Computed values

Task: estimate the rev-vdW-DF2 result for Pt4Hf2Se8TeS3 (space group P1).
Answer: mean bond length at the S site for 3-fold coordination 2.458 Å

Task: estimate the r2SCAN+D3(BJ) result for Ti2Zr2Te3Se4S (space group Pm).
Answer: mean bond length at the S site for 3-fold coordination 2.489 Å and mean bond length at the Te site for 3-fold coordination 2.853 Å

Q: What does r2SCAN+D3(BJ) give for PdPt5Te6S6 (space group Cm)?
A: The mean bond length at the S site for 3-fold coordination is 2.484 Å and the mean bond length at the Te site for 3-fold coordination is 2.619 Å.

Task: estimate the r2SCAN+D3(BJ) result for Bi5SbS9 (space group Cm).
Answer: mean bond length at the S site for 3-fold coordination 2.788 Å